Simulation summary

We ran r2SCAN on an O atom (bonded to 4 Zn; 2.83 Å from the defect) at an O vacancy holding two H (charge 0; as two H on metals; the missing O was bonded to 2 In and 2 Zn; nearest metals Zn at 1.9 Å, In at 2.4 Å, Zn at 2.6 Å, In at 2.8 Å and Zn at 3.0 Å) in amorphous In-Zn-O with In:Zn = 1:2 (remark: such values missed their lab check; a learned potential made the glass) and found that its quadrupole coupling C_Q of ¹⁷O is -3.87 MHz and its field-gradient asymmetry η is 0.54.

We ran HSE06 on selenium substituting for oxygen in monoclinic ZrO$_2$ (charge +3, spin 1/2, on the O site with 3 Zr at a mean 2.09 Å, about C1 symmetry, nucleus: Se with 2 O at 1.90 to 2.04 Å and 4 Zr at 2.58 to 3.03 Å, part of the defect and with the most spin) (remark: this charge is never the stable one) and found that its net spin on the atom (in its Voronoi cell) is 0.482 electrons, its net s spin on the atom (in its PAW sphere) is 0.033 electrons, its net p spin on the atom (in its PAW sphere) is 0.311 electrons and its net d spin on the atom (in its PAW sphere) is 0.011 electrons.

We ran r²SCAN on HSE06 geometries on osmium substituting for titanium in tetragonal SrTiO$_3$ (No. 140) (q = +1, S = 3/2, approximately C1 symmetry) (remark: some of the distortion may be the host's own) and found that its net spin on all the O atoms is 1.04 electrons, its net spin on all the Os atoms is 1.80 electrons, its net spin on all the Sr atoms is 0.02 electrons and its net spin on all the Ti atoms is 0.14 electrons.

When the reaction Si-C + HBr → Si-Br + H-C of one molecule with one Si-C bond in hybrid organosilica glass (SiCOH) with CH$_2$ substituted for one in four bridging oxygens (simulation cell Si$_{32}$C$_{16}$O$_{48}$H$_{32}$) (one representative site, d(Si–C) = 1.85 Å, attacked Si bound to 2 O + 2 C, leaving C to 2 H + 2 Si, ∠Si–C–X = 110°, 110°, 111°) is calculated with r²SCAN+rVV10 (remark: not checked against measurements; the glass is a bond-switching model), the energy of the molecule beside the bond before it reacts (relative to the free gas and the empty glass) is -0.54 eV.

When interstitial boron diffusion in TaN (No. 189) (B kicks out a host N in its rest configuration, highest-energy saddle point for 3D diffusion, 1×N around B, displaced host N) is calculated with r2SCAN, the Bader charge of B is -0.04 e and the Bader volume of B is 6.9 Å³.

When a suspended (112)-oriented film, 1.17 nm in thickness, of Al$_3$Hf (No. 139) (D022 structure, 5 atomic planes, 300 K, transport direction [11$\bar{1}$]) is calculated with r2SCAN (remark: not checked against measurements), the ballistic conductance per width is 6.42 G₀/nm, the ballistic conductance per cross-sectional area is 0.423 ×10¹⁵ S/m², the ratio to the bulk's ballistic conductance per area is 0.873 and the ratio to the bulk's conductivity (at the same constant relaxation time) is 0.561.

When interstitial F at the coincidence interface of RuAl(110) with Ti(0001) (one solute atom per 1.26 nm², matched at 10:18 surface cells, rotated by 5.3°, Ti strained by -2.2% and -4.2%) is calculated with r2SCAN (remark: not checked against measurements; an idealized interface, with no sites tried inside the Ti; a lower, rearranged form isn't counted; the conductor would break within itself first), the free-surface segregation energy from an interstitial site in bulk RuAl (negative if bound) (solute on the RuAl fracture surface) is -4.50 eV.

We ran r2SCAN on an O atom (bonded to 4 In; 3.55 Å from the defect) (the higher in shift of 2 such) at interstitial H (charge -1; as H on metal; nearest metals In at 1.8 Å, Zn at 1.9 Å, In at 2.8 Å, Zn at 2.9 Å and In at 2.9 Å) in amorphous In-Zn-O with In:Zn = 5:1 (remark: not checked against measurements; a learned potential made the glass; usually not the lowest form at this charge; without the cell's charged background, about 0.2 eV higher per unit of positive charge; with the core hole its sign may differ) and found that its initial-state O 1s binding-energy shift (relative to its element's mean in the defect-free film) is 0.22 eV and its initial-state O 1s binding-energy shift (relative to the same atom without the defect) is -0.29 eV.

When the reaction Ge-Se + H2O → Ge-OH + H-Se of one molecule with one Ge-Se bond in a-GeSe (at one 2.47 Å bond picked as typical, with the attacked Ge bonded to 2 Se and 2 Ge, and the leaving Se to 3 Ge at angles of 111° and 116° to the bond) is calculated with PBE0-D3(BJ) on r²SCAN+rVV10 geometries (remark: the same calculation in r2SCAN+rVV10 missed its lab check on reaction energies; a learned potential made the glass), the reaction energy (from the free gas and the empty glass, negative if favourable) is 1.12 eV.

When a dangling bond on a Ga atom bonded to three N, with S added, near the interface of SiO$_2$ on the polar orientations of GaN (0.7 Å deep in GaN, interface 1, Ga-face (0001) GaN/SiO$_2$) is calculated with HSE06 (remark: one site in one model; the passivant doesn't stay bonded at the defect; the defect moves or rebonds away from this site; its rebonding leaves an atom further out short of a bond; its depth differs with its charge), the net spin moment (charge state +4) is 1 μB, the length of the S atom's shortest bond, to O (charge state +4) is 1.541 Å, the intrinsic atomic orbital (IAO) charge of the S atom (charge state +4) is 1.70 e and the largest Hirshfeld spin of one atom, on Ga (charge state +4) is 0.44 μB.

We ran HSE06 on r²SCAN+rVV10 geometries on S-doped 2H-MoSe$_2$ (P63/mmc) with 2.08% of Se sites substituted (6.7×10²⁰ cm⁻³) (neutral dopants periodically arranged in the layered bulk, cell fixed to the undoped r2SCAN+rVV10 one, spin-orbit interaction omitted) (remark: not checked against measurements) and found that its dopant scattering potential for electrons (rms matrix element times cell volume, between states 0.63 Å⁻¹ apart and 0.01 eV from the band edge) is 2 eV Å³.

We ran optB88-vdW on rev-vdW-DF2 geometries on an ordered monolayer of the thiol C18H38S (R-SH → RS* + H*, R = octadecyl, H* on a surface anion) on pristine (1$\bar{1}$02) face of the α polymorph of Al$_2$O$_3$ (coverage 2.74 molecules nm⁻², 2 per surface cell) (remark: not checked against measurements) and found that its reaction energy per molecule (from the uncoated surface and the gas, negative if favourable) is -3.41 eV.

We ran optB88-vdW//rev-vdW-DF2 on HI adsorbed on Ru(0001) precovered with 11.8 F per nm² (1.02 nm² cell) (remark: the same calculation in rev-vdW-DF2 missed its lab check on clean surfaces) and found that its adsorption energy (negative if bound) is -0.55 eV.

We ran transition-state theory on PBE0-D3(BJ) on r²SCAN+rVV10 geometries on one N2 molecule in amorphous LaAlO3 (remark: not checked against measurements; a learned potential made the glass; uncertain by an order of magnitude or more; a real film may be far more permeable; in some cells a lower path may be missing, or the gas only turns or shifts at the saddle, or one of the path's saddles is unconfirmed, so the barrier may be too low, or what the saddle joins is unconfirmed, or the barrier is only a lower bound for its path, or the top is approximate, as no saddle converged) and found that its log10 of the permeability in mol/(m s Pa) (dilute gas, 25 °C, median over 5 cells) is -69.6, its log10 of the permeability in mol/(m s Pa) (dilute gas, 200 °C, median over 5 cells) is -49.5 and its log10 of the permeability in mol/(m s Pa) (dilute gas, 400 °C, median over 5 cells) is -39.2.

We ran PBEsol on anatase TiO2 with 1 Pb for Ti and 2 Ta for Ti in 16 formula units (lowest arrangement found, stress-free, space group P1, the ideal anatase cell's axes a ≤ b) (remark: not checked against measurements; includes local shifts around the defects) and found that its mean polar displacement of Ti along a is 0.018 Å, its mean polar displacement of Ti along b is 0.002 Å and its mean polar displacement of Ti along c is 0.002 Å.

When rutile TiO2 with 4 Sb for Ti and 1 Ti vacancy in 12 formula units (lowest arrangement found, stress-free, space group Pmm2) is calculated with DD-PBE0 on r²SCAN+rVV10 geometries (remark: not checked against measurements; the rutile cell can't hold a distortion that may lower it), the theoretical band gap is 3.5 eV.

We ran r2SCAN on the fluorine-yttrium pair ($\mathrm{F_{O}}$–$\mathrm{Y_{Hf}}$) in polar orthorhombic HfO$_2$ (No. 29) (most stable geometry for each charge state) (remark: not checked against measurements) and found that its lowest principal value of the elastic dipole (positive if it expands the crystal) (charge -2, Fermi level at the valence band top) is 8.2 eV, its middle principal value of the elastic dipole (positive if it expands the crystal) (charge -2, Fermi level at the valence band top) is 12.9 eV and its highest principal value of the elastic dipole (positive if it expands the crystal) (charge -2, Fermi level at the valence band top) is 26.7 eV.

When a Ga atom (with a share of the trapped electrons; neighbours O at 1.95, 1.96, 1.97 and 2.01 Å; nearest metal Ga at 2.50 Å; 1.85 Å from the defect) at an O vacancy (charge 0; the missing O was bonded to 4 Ga; nearest metals Ga at 1.9 Å, Ga at 1.9 Å, Ga at 2.4 Å, Ga at 2.8 Å and Ga at 3.1 Å) in amorphous In-Ga-O with In:Ga = 1:5 is calculated with HSE06 on r²SCAN geometries (remark: such values missed their lab check; a learned potential made the glass; includes a lasting rearrangement of the glass), the quadrupole coupling C_Q of ⁷¹Ga is 23.9 MHz and the field-gradient asymmetry η is 0.22.

We ran PBEsol on HSE06 geometries on vanadium at an interstitial site in zincblende Si$_{0.5}$Ge$_{0.5}$ (ordered alloy phase, nearly tetrahedral (~Td) spin-3/2 center, charge state +2) and found that its net spin on all the Ge atoms is 0.73 electrons, its net spin on all the Si atoms is 0.38 electrons and its net spin on all the V atoms is 1.89 electrons.

We ran r2SCAN on Hf migration by the vacancy mechanism in Mo3Si (Pm-3n) (on Mo's site, paired with a vacancy of Mo) and found that its Bader charge of Hf (in the lowest state) is 1.43 e, its magnetic moment of Hf (in the lowest state) is 0 μB, its relaxation volume (in the lowest state) is -1.4 Å³, its shortest Hf-Si distance (in the lowest state) is 2.69 Å and its shortest Hf-Mo distance (in the lowest state) is 2.71 Å.

We ran HSE06 on the fluorine-tungsten pair ($\mathrm{F_{O}}$–$\mathrm{W_{Hf}}$) in ordered Hf$_{0.5}$Zr$_{0.5}$O$_2$ (No. 7) (polar orthorhombic phase, Hf and Zr in alternate (001) planes, charge -1, spin 1, on the O site with 2 Hf and 1 Zr at a mean 2.11 Å, about C1 symmetry, nucleus: W with 5 O at 2.05 to 2.25 Å, 1 F at 2.32 Å and 1 Zr at 2.81 Å, part of the defect and with the most spin) and found that its net spin on the atom (in its Voronoi cell) is 1.581 electrons, its net s spin on the atom (in its PAW sphere) is 0.090 electrons, its net p spin on the atom (in its PAW sphere) is 0.002 electrons and its net d spin on the atom (in its PAW sphere) is 1.464 electrons.

When a Ga atom (neighbours O at 1.87, 1.88 and 1.89 Å; H at 1.55 Å; nearest metal Zn at 2.80 Å; 1.55 Å from the defect) at an O vacancy holding one H (charge +1; as H on metal; the missing O was bonded to 1 In and 2 Ga; nearest metals Ga at 1.6 Å, Ga at 2.8 Å, In at 2.8 Å, In at 2.9 Å and Zn at 3.2 Å) in amorphous oxide with a metal composition of In:Ga:Zn = 1:2:1 is calculated with HSE06 ΔSCF on r²SCAN geometries (remark: not checked against measurements; a learned potential made the glass; without the cell's charged background, about 0.2 eV higher per unit of positive charge), the core-level Ga 2p binding-energy shift (relative to its element's mean in the defect-free film) is -0.11 eV.

When the protonolysis reaction SiH(CH$_3$)(NH$_2$)$_2$(g) + NH$_3$(g) → SiH(NH$_2$)$_3$(g) + CH$_4$(g) is calculated with CCSD(T)//ωB97X-D3(BJ) (remark: the same calculation in ωB97M-V missed its lab check on activation energies), the activation enthalpy at 298 K (from separated reactants, singlet path) is 169.0 kJ/mol.

We ran HSE06 on F on O's site next to N on O's site in HfSiO4 (I41/amd) (charge +1, spin 1/2, about Cs symmetry, nucleus: Si with 3 O at 1.62 to 1.63 Å and 1 N at 1.74 Å, 1.74 Å from the atom with the most spin) (remark: the isotropic part lacks core polarization) and found that its isotropic ²⁹Si hyperfine coupling a is 34.0 MHz and its axial ²⁹Si hyperfine coupling b (A∥ = a + 2b) is 1.02 MHz.